Calculated properties

At the r2SCAN level, Al4NP2Sb (No. 115) (+1.6% (110) biaxial strain) shows an energy difference ΔE with respect to the unstrained lattice of 4.612 meV per atom and an avg. in-plane stress (+ = tension) of 2.372 GPa. At the r2SCAN level, Zr3Si (No. 139) shows a unit cell dimension a of 4.181 Å, a length of lattice vector c of 9.282 Å, a mass per unit volume of 6.178 g cm⁻³ and an average nearest-neighbor distance of 2.956 Å. At the PBEsol level, CsRbAgSb (No. 40) (-1.5% (001) biaxial strain) (remark: doubtful) shows a total (electronic + ionic) dielectric constant of 12. According to AM05, BaLi4As2 (R-3m) has a ΔHf of -0.9 eV/atom.